LAK on r2SCAN geometries gives the P6₃mc phase of ZnO with 1.39% of its zinc atoms replaced by niobium (5.9×10²⁰ cm⁻³) (periodic array of neutral dopants, at the undoped r2SCAN lattice, site symmetry m, no spin-orbit coupling) (remark: not checked against measurements; another form is close in energy, and other methods may prefer it) a mean energy of the fourth-lowest majority-spin Nb d level in the conduction band (above the valence band edge) of 4.33 eV, a bottom of the fourth-lowest majority-spin Nb d level in the conduction band (above the valence band edge) of 4.02 eV, a top of the fourth-lowest majority-spin Nb d level in the conduction band (above the valence band edge) of 4.75 eV, a filling of the fourth-lowest majority-spin Nb d level in the conduction band of 0.0 % and a share on Nb of the fourth-lowest majority-spin Nb d level in the conduction band of 46 %.